bismuth oxysulfide (space group P$\bar{3}$m1), hole-type charge carriers by r²SCAN + SOC => Seebeck coefficient (1e+18 cm⁻³ doping, 300 K) 627 μV K⁻¹, Seebeck coefficient (1e+19 cm⁻³ doping, 300 K) 431 μV K⁻¹, Seebeck coefficient (1e+20 cm⁻³ doping, 300 K) 250 μV K⁻¹, Seebeck coefficient (1e+21 cm⁻³ doping, 300 K) 100 μV K⁻¹